Computed values

unsupported (100) thin film of I41/amd anatase TiO2 with a thickness of 8 metal-atom layers, 2×1 periodicity, 4 × (oxygen exchanged for NH) on each of the two faces per 72 Å² cell; r²SCAN+rVV10 (remark: not checked against measurements); cation layer 1 effective coordination number (layers numbered from the surface, mean of top and bottom): 4.6; cation layer 2 effective coordination number (layers numbered from the surface, mean of top and bottom): 5.7; cation layer 3 effective coordination number (layers numbered from the surface, mean of top and bottom): 5.9; cation layer 4 effective coordination number (layers numbered from the surface, mean of top and bottom): 5.9